Compound & Symmetry & System & Functional & Remark & Result \\
\hline
Co2Al3 & P-3m1 & - & PBEsol & - & density of states within about 0.4 eV of the Fermi level 0.739 states/eV per atom \\
Ga$_{4}$NP$_{3}$ & #160 & Se$_{P}$ (site 2 of 3), 1 in 12 & r²SCAN & - & substitution energy 0.15 eV \\
Ti$_{8}$MoSi$_{3}$C$_{3}$ & #63 & far pair & TPSS & - & density of states within about 0.4 eV of the Fermi level 0.562 states/eV per atom \\
GeSi3C3Sn & C2 & neutral Sn-on-Si antisite (next to 2 C), 32-atom cell & PBEsol & - & computed gap between filled and empty levels 0.106 eV \\
Sc4IrCu2In & R-3m & - & r²SCAN & - & energy of formation -0.59 eV per atom \\
zinc-blende GaP & F-43m & Co substituting for Ga, 1 in 27 & PBEsol & doubtful & net spin moment of the cell 0.250 μB; largest spin moment on one atom 0.149 μB \\
LiSrZnF6 & P312 & neutral F vacancy, 27-atom cell, from the pure elements & SOGGA11 & doubtful: it includes the strain energy of another functional's geometry & defect formation energy -0.02 eV \\
Pb$_{2}$HgS$_{2}$I$_{2}$ (010) surface & #12 & 6.6 Å film & HSE06 & - & ionization potential 6.11 eV \\
AgCd2GaS4 & Pmn21 & Cu substituting for Cd, 1 in 8 & SOGGA & doubtful & net spin moment of the cell 0.162 μB; largest spin moment on one atom 0.042 μB \\
CuAlF$_{6}$ & #148 & neutral H$_{i}$, 32-atom cell & PBEsol & - & net spin moment of the cell 7 μB; largest spin moment on one atom 1.082 μB \\
VNi & #62 & Au$_{Ni}$ (11-fold site), 1 in 16 & MS0 & doubtful: it includes the strain energy of another functional's geometry & substitution energy 0.58 eV \\
Sr2Pt4NiSi3 & P-4m2 & - & r²SCAN & - & density of states within about 0.4 eV of the Fermi level 0.640 states/eV per atom \\
BaMg6Ag2 & P4/mmm & In substituting for Mg (site 2 of 3), 2.08% In & PBEsol & - & density of states within about 0.4 eV of the Fermi level 0.498 states/eV per atom \\
NiTaO$_{4}$ & #109 & neutral V$_{Ta}$, 36-atom cell & PBEsol & doubtful: the moment doesn't fit the electron count, so bands are partly filled on this k-mesh & computed gap between filled and empty levels 0.000 eV \\
Ni$_{5}$Ge (110) surface & #67 & 4.0 Å film & AM05 & - & density of states within about 0.2 eV of the Fermi level 1.674 states/eV per atom; spin polarisation near the Fermi level -59.14 %; largest spin moment on one atom 0.460 μB \\
Au$_{2}$Al (001) surface & #62 & 17.7 Å film & LDA & doubtful: it includes the strain energy of another functional's geometry & surface energy 1.53 J/m² \\
SrCuMnTe3 & P21/m & - & HISS & - & computed band gap 0.00 eV \\
HfNb$_{3}$V$_{2}$N$_{6}$ & #156 & neutral Vac$_{N}$ (site 1 of 6), 48-atom cell & LDA & - & density of states within about 0.4 eV of the Fermi level 0.407 states/eV per atom \\
MgAgSe$_{2}$O$_{6}$ & #12 & Bi$_{Se}$, 1 in 6 & HSE03 & doubtful: the average over energy may be far from the value at the Fermi level itself, and can even change the other way & density of states within about 0.4 eV of the Fermi level 0.029 states/eV per atom \\
La$_{3}$Ga$_{3}$Ge & #44 & - & HSE06 & - & computed band gap 0.00 eV \\
A15 V$_{3}$Pd & - & - & r²SCAN & - & Poisson's ratio (Hill average) 0.313; longitudinal speed of sound in a polycrystal 6.493 km/s; transverse speed of sound in a polycrystal 3.385 km/s; elastic Debye temperature 471.7 K \\
CoAg$_{2}$Cu & #8 & - & r²SCAN+rVV10 & - & density of states within about 0.4 eV of the Fermi level 0.482 states/eV per atom; spin polarisation near the Fermi level -43.28 %; largest spin moment on one atom 2.061 μB \\
Zn$_{3}$Sb$_{2}$O$_{6}$ & #14 & - & HSE06 & - & mean electron mass 2.10 electron masses \\
HfCrRuAl & #216 & - & r²SCAN & - & energy of formation -0.57 eV per atom \\